[GeCl3(OH)2]− in water, TBPY-5 geometry, singlet spin state by B3LYP-D4/C-PCM with no outer waters → shortest bond length from Ge to Cl 2.209 Å, longest bond length from Ge to Cl 2.445 Å, bond length from Ge to hydroxide 1.800 Å